* Al4YCa in #216, (110)-oriented surface, slab: large: the study of adsorption in BEEF-vdW (on RPBE's structures) BEEF-vdW ensemble uncertainty in the Cl adsorption energy 0.26 eV